DFT results

We ran HSE06 hybrid DFT on an N dangling bond bonded to two Si, close to the interface of Si<sub>3</sub>N<sub>4</sub> on (001) Si (0.6 Å deep in a-Si<sub>3</sub>N<sub>4</sub>, measured from interface 2) (remark: one site in one model; one charge is only metastable; the glass itself may hold the carrier; this method missed its lab check) and found that its +1/-1 trap level above the silicon valence band edge is -0.30 eV.

When a silicon vacancy close to the Si(110)/SiO<sub>2</sub> interface (6.7 Å into the Si from interface 1, at a site bonded to 4 Si) is calculated with HISS (remark: one site in one model; the same calculation in HSE06 missed its lab check), the +1/0 trap level above the silicon valence band edge is 0.52 eV and the 0/-1 trap level above the silicon valence band edge is 0.80 eV.

When V_O near an interface of Hf<sub>0.5</sub>Zr<sub>0.5</sub>O<sub>2</sub>/SiO<sub>2</sub>/Si(001) (2.8 Å into the amorphous Hf0.5Zr0.5O2 from interface 3, the second interface of SiO2 with Hf0.5Zr0.5O2, at a site bonded to 1 Hf + 3 Zr) is calculated with r2SCAN meta-GGA (remark: one site in one model; a metastable level in HSE06; the defect moves or rebonds away from this site; a lower structure may be missing; the same calculation in HSE06 missed its lab check), the +2/+1 trap level above the silicon valence band edge is 0.72 eV.

We ran HSE06 hybrid DFT on V_O near an interface of HfO<sub>2</sub>/SiO<sub>2</sub>/Si(001) (in a-HfO<sub>2</sub>, 1.1 Å from interface 2, the first SiO<sub>2</sub>–HfO<sub>2</sub> interface, 3-fold Hf-coordinated site) (remark: one site in one model; a metastable level; not converged with the cell's size; a lower structure may be missing; this method missed its lab check) and found that its +2/+1 trap level above the silicon valence band edge is 1.02 eV, its depth of the (+2/+1) transition level below the Si conduction band edge is 0.10 eV, its defect level (+2/+1) above E<sub>V</sub> of a-SiO<sub>2</sub> is 4.53 eV, its CTL (+2/+1) depth below the a-SiO<sub>2</sub> CBM is 2.94 eV, its defect level (+2/+1) above E<sub>V</sub> of a-HfO<sub>2</sub> is 4.22 eV and its CTL (+2/+1) depth below the a-HfO<sub>2</sub> CBM is 1.34 eV.

We ran r2SCAN meta-GGA on an N vacancy near the interface of Si4O5N2 on Si(001) (1.7 Å into the amorphous Si4O5N2 from interface 1, at a site bonded to 3 Si) (remark: one site in one model; one charge is only metastable; a lower state of another sort isn't counted; the same calculation in HSE06 missed its lab check) and found that its +1/0 trap level above the silicon valence band edge is 0.88 eV.

We ran TASK on N substituting for the Si atom at a dangling-bond site (three Si back bonds) near the HfO<sub>2</sub>/Si(001) interface (0.7 Å into the silicon from its lower (001) interface with HfO<sub>2</sub> (interface 2)) (remark: one site in one model; its depth differs with its charge; the same calculation in HSE06 missed its lab check) and found that its 0/-2 trap level above the silicon valence band edge is 0.93 eV.

When H interstitial near the Al<sub>2</sub>O<sub>3</sub>–Si(001) interface (0.2 Å into the Si from interface 2, the lower (001) face of Si against Al2O3, bonded to 1 O at charge +1, bonded to 1 Si at charge -1) is calculated with HSE06 hybrid DFT (remark: one site in one model; this method missed its lab check), the +1/-1 trap level above the silicon valence band edge is 0.66 eV, the depth of the (+1/-1) transition level below the Si conduction band edge is 0.46 eV, the defect level (+1/-1) above E<sub>V</sub> of a-Al<sub>2</sub>O<sub>3</sub> is 4.09 eV and the CTL (+1/-1) depth below the a-Al<sub>2</sub>O<sub>3</sub> CBM is 1.35 eV.

When nitrogen vacancy (V_N) in the vicinity of the Si<sub>2</sub>N<sub>2</sub>O/Si(001) interface (a-Si<sub>2</sub>N<sub>2</sub>O side, 1.7 Å from interface 2, site with 3 Si nearest neighbors) is calculated with HISS (remark: one site in one model; a nearby site is lower; a lower state of another sort isn't counted; the same calculation in HSE06 missed its lab check), the +1/0 trap level above the silicon valence band edge is 0.83 eV.